Calculated properties

ωB97M-V/C-PCM//B3LYP-D4 gives the aqueous-phase peracetic acid oxidation of the Si-Sn bond in a SiH3-SnH3 cluster representing SiGeSn (3 further explicit waters, etchant at 1 mol/L, multistep oxidation) (remark: this method missed its lab check; no saddle was found, so a constrained structure stands in for it) a free energy of the Si–O bond-forming transition state TS1 relative to the isolated reactants at 25 °C of 108.9 kJ/mol.
ωB97M-V/SMD//B3LYP-D4 gives aqueous-phase acidic Si–F hydrolysis with H3O⁺ in a Si(SiH3)3–F cluster representing silicon after halogen etching (4 further explicit waters, etchant at 1 mol/L, associative path) (remark: this method missed its lab check; no saddle was found, so a constrained structure stands in for it; probably too high, as the hydronium must stay beside the bond) a free energy of the Si–O bond-forming transition state TS1 relative to the isolated reactants at 25 °C of 69.4 kJ/mol.
r²SCAN-D4/SMD//B3LYP-D4 predicts that Ge-Ge bond cleavage in GeH(OH)2-GeH3 (a cluster model of germanium) by NH2O⁻ in aqueous solution (3 further explicit waters, etchant at 1 mol/L, associative path) (remark: this method missed its lab check; no saddle was found, so a constrained structure stands in for it) has a free energy of the Ge–O bond-forming transition state TS1 relative to the isolated reactants at 25 °C of 15.8 kJ/mol.
ωB97M-V/C-PCM//B3LYP-D4 predicts that the SiF2-Si bond along an edge of a ten-atom silicon cage with H caps, as on Si(100), under aqueous H2O2/HCl oxidation (3 further explicit waters, etchant at 1 mol/L, its parts already together, multistep oxidation) (remark: this method missed its lab check; in ωB97M-V/SMD it lies below a neighboring minimum, so is no barrier from that side) has a ΔG‡(TS1) vs. separated reactants (Si–O formation + H transfer, 25 °C) of 65.9 kJ/mol.
LC-ωPBE-D3(BJ)/SMD//B3LYP-D4 gives aqueous acid attack by H3O⁺ on cluster-modeled SiO2 (SiF3-OSiH3) with hydrolytic Si-O bond rupture (2 further explicit waters, etchant at 1 mol/L, associative path) (remark: this method missed its lab check; the vibrations don't confirm a saddle; probably too high, as the hydronium must stay beside the bond) a free energy of the Si–O bond-forming transition state TS1 relative to the isolated reactants at 25 °C of 65.8 kJ/mol.
PBE0-D3(BJ)/SMD//B3LYP-D4 predicts that In–O bond cleavage in In(OH)2(H2O)-OIn(OH)2(H2O) (a cluster model of In2O3) by H2O2 in aqueous solution with the reagent's O–O bond left intact (3 further explicit waters, etchant at 1 mol/L, a path on which the metal first binds the new group) (remark: this method missed its lab check; includes the metal's uptake of water; the metal may hold too few waters; forms with a further bridge, which can be much lower, were left out) has a ΔG‡(TS1) vs. separated reactants (In–O formation + H transfer, 25 °C) of -5.1 kJ/mol, a relative free energy of the pre-cleavage intermediate carrying a new non-aqua ligand on the metal (25 °C, sum of isolated reactants set to zero) of -41.5 kJ/mol, a G(TS2) − G(separated reactants) for the In–O bond-breaking step at 25 °C of -6.1 kJ/mol and a free energy of the product complex with respect to the isolated reactants at 25 °C of -12.6 kJ/mol.
r²SCAN-D4/SMD//B3LYP-D4 predicts that water attack on cluster-modeled InSb (In(OH)2(H2O)-SbH2) with In-Sb bond rupture in aqueous solution (3 further explicit waters, in pure water, hydrolysis) (remark: this method missed its lab check; includes the metal's uptake of water; the metal may hold too few waters) has a Gibbs energy of the first transition state relative to the separated reactants (2 In-O bonds form and In-Sb breaks, 25 °C) of 99.2 kJ/mol, a relative Gibbs energy of the intermediate with respect to the separated reactants, with the bond broken and no new group other than water on the metal, at 25 °C of 85.0 kJ/mol, a TS2 free energy referenced to the free reactants (H-transfer step, T = 25 °C) of 95.1 kJ/mol and a free energy of the product complex with respect to the isolated reactants at 25 °C of 50.2 kJ/mol.
ωB97M-V/SMD//B3LYP-D4 gives the aqueous cleavage of the Si-O bond of Si(OH)3-OH by water (helped by NH4⁺) (3 further explicit waters, etchant at 1 mol/L, associative path) (remark: this method missed its lab check; in ωB97M-V/SMD it lies below a neighboring minimum, so is no barrier from that side) a ΔG‡(TS1) vs. separated reactants (Si–O formation + H transfer, 25 °C) of 88.0 kJ/mol and a Gibbs free energy of TS2 (Si–O bond cleavage with H transfer) relative to the separated reactants at 25 °C of 85.7 kJ/mol.
r²SCAN-D4/SMD//B3LYP-D4 predicts that H2O2-mediated oxidation of the silicon model compound SiH(SiH3)F–H at the Si–H bond in aqueous solution (3 further explicit waters, etchant at 1 mol/L, multistep oxidation) (remark: this method missed its lab check; in ωB97M-V/SMD it lies below a neighboring minimum, so is no barrier from that side) has a ΔG‡(TS1) vs. separated reactants (Si–O formation + H transfer, 25 °C) of 26.8 kJ/mol.
PBE0-D3(BJ)/SMD//B3LYP-D4 gives the aqueous SiF3-OSiH3 + OH⁻ reaction (Si–O cleavage, SiO2 cluster model) (2 further explicit waters, etchant at 1 mol/L, associative path) (remark: this method missed its lab check; no saddle was found, so a constrained structure stands in for it) a ΔG‡(TS1) vs. separated reactants (Si–O formation + H transfer, 25 °C) of 33.7 kJ/mol.
PBE0-D3(BJ)/SMD//B3LYP-D4 predicts that the aqueous cleavage of the Si-O bond of Si(OH)3-OSi(CH3)3 (a cluster model of a silylated oxide or low-k film) by water (3 further explicit waters, in pure water, associative path) (remark: this method missed its lab check; in ωB97M-V/SMD it lies below a neighboring minimum, so is no barrier from that side) has a G_rel of the 1st TS (Si–O formation with 2-fold H transfer, 25 °C, separated reactants as reference) of 88.0 kJ/mol, a TS2 free energy referenced to the free reactants (H-transfer step, T = 25 °C) of 90.8 kJ/mol and a G_rel of the 3rd TS (Si-O bond-breaking step, T = 25 °C, zero at isolated reactants) of 81.2 kJ/mol.
LC-ωPBE-D3(BJ)/SMD//B3LYP-D4 gives the aqueous cleavage of the Si-O bond of Si-OH at a corner of the cage Si4O6, whose other corners bear H (a cluster model of SiO2) by HF2⁻ (3 further explicit waters, etchant at 1 mol/L, associative path) (remark: this method missed its lab check) a free energy of the Si–F bond-forming transition state TS1 relative to the isolated reactants at 25 °C of 37.4 kJ/mol, a free energy of the second transition state (Si-F bond formation with 3 hydrogen transfers) with respect to the isolated reactants at 25 °C of 35.3 kJ/mol, a Gibbs free energy change from the separated reactants to the second intermediate, an adduct, at 25 °C of -19.0 kJ/mol and a G_rel of the 3rd TS (Si-O bond-breaking step, T = 25 °C, zero at isolated reactants) of 12.7 kJ/mol.
ωB97M-V/SMD//B3LYP-D4 gives Si-O scission in Si(CH2NH2)(OH)2-OSiH3 by H3O⁺-mediated hydrolysis in water, modelling a low-k film or a silane-derived monolayer (3 further explicit waters, etchant at 1 mol/L, associative path) (remark: this method missed its lab check; in ωB97M-V/SMD it lies below a neighboring minimum, so is no barrier from that side) a G_rel of the 1st TS (Si–O formation with 2-fold H transfer, 25 °C, separated reactants as reference) of 24.8 kJ/mol and a Gibbs free energy of TS2 (Si–O bond cleavage with H transfer) relative to the separated reactants at 25 °C of 27.0 kJ/mol.
r²SCAN-D4/SMD//B3LYP-D4 gives the aqueous oxidation of the Ge-Si bond of Ge(SiH3)F2-SiH3 (a cluster model of SiGe) by HO2⁻ (3 further explicit waters, etchant at 1 mol/L, multistep oxidation) (remark: this method missed its lab check; no saddle was found, so a constrained structure stands in for it) a free energy of the Ge–O bond-forming transition state TS1 relative to the isolated reactants at 25 °C of 13.7 kJ/mol and a G_rel of the 3rd TS (Ge-Si bond-breaking step, T = 25 °C, zero at isolated reactants) of -11.8 kJ/mol.
ωB97M-V/C-PCM//B3LYP-D4 predicts that the wet-etch step in which HF in water breaks the Ge-Si bond of the SiGe cluster model Ge(OH)F2-SiH3 (3 further explicit waters, etchant at 1 mol/L, associative path) (remark: this method missed its lab check; in ωB97M-V/SMD it lies below a neighboring minimum, so is no barrier from that side) has a ΔG‡(TS1) vs. separated reactants (Ge–F formation + H transfer, 25 °C) of 20.6 kJ/mol.
PBE0-D3(BJ)/SMD//B3LYP-D4 gives the aqueous cleavage of the Ge-Si bond of Ge(SiH3)2(OH)-SiH3 (a cluster model of SiGe) by F⁻ with NH4⁺ (3 further explicit waters, etchant at 1 mol/L, its parts already together, direct path with no adduct) (remark: this method missed its lab check; no saddle was found, so a constrained structure stands in for it) a Gibbs free energy change from the isolated reactants to the first transition state, where the germanium–fluorine bond forms and the germanium–silicon bond breaks, at 25 °C of 148.6 kJ/mol.